r²SCAN run on tetragonal GeIr2O6 (space group P4222), non-spin-polarized finished: crystal density = 8.91 g/cm³, energy of cohesion = 4.90 eV per atom, electronic DOS g(EF) = 0.411 per eV per atom
r²SCAN run on D022 Pt3Ta (space group I4/mmm), (001) surface finished: specific surface energy = 2.08 J m⁻²